Calculated properties

With PET-OMAD-S (machine-learned potential), we obtain for rhombohedral Hf2Zr3N5 in No. 166 (-2.4% [1-100] uniaxial strain) a strain energy of 6.479 meV per atom and a uniaxial stress (+ tensile, − compressive) of -7.445 GPa.
With PBEsol, we obtain for tetragonal Pb2HfTiO6 in No. 99 (+1% uniaxial deformation along [001], cell otherwise fixed) a strain energy of 0.399 meV per atom and a uniaxial stress (+ tensile, − compressive) of 1.346 GPa.
With PBEsol, we obtain for rhombohedral Pb2TeS in No. 166 (+2% [11-20] uniaxial strain) a strain energy of 1.872 meV per atom and a uniaxial stress (+ tensile, − compressive) of 1.068 GPa.
Calculations on Mg3ZnO4 in Cmmm (+1.2% biaxial strain in the (001) plane) with PBE yield a strain energy of 2.926 meV per atom and an average of the two in-plane principal stresses (tension taken as positive) of 3.938 GPa.
Calculations on rhombohedral Mo6Cu7 in No. 166 (biaxially strained by +3% in the (0001) plane) with EAM (force field) yield a strain energy of 25.99 meV per atom and an average of the two in-plane principal stresses (tension taken as positive) of 9.709 GPa.
With PET-MAD-S 1.6 (machine-learned potential), we obtain for trigonal InGaN2 in No. 156 (biaxially strained by +0.5% in the (10-10) plane) a strain energy of 0.689 meV per atom and an average of the two in-plane principal stresses (tension taken as positive) of 1.554 GPa.
With PBE+D3(BJ), we obtain for demicheleite-(Cl) (BiSCl) (+2% [010] uniaxial strain) a strain energy of 1.542 meV per atom and a uniaxial stress (+ tensile, − compressive) of 1.036 GPa.
Calculations on La-123 (Ba2LaCu3O7) (biaxially strained by +0.8% in the (001) plane) with PBEsol yield a strain energy of 1.259 meV per atom and an average of the two in-plane principal stresses (tension taken as positive) of 2.120 GPa.